Compound; Symmetry; System; Method; Result
intermetallic TaNb2Al9; C2/m; -; r2SCAN; formation enthalpy -0.45 eV per atom
TiAu2; I4/mmm; Mn substituting for Ti, 1 in 9; r2SCAN; "density of states N(E) averaged over approximately EF ± 0.4 eV 0.500 states/eV per atom; degree of spin polarisation around EF 31.33 %; net spin magnetisation per cell 7.716 Bohr magnetons; largest local magnetic moment (spin contribution) 4.373 Bohr magnetons"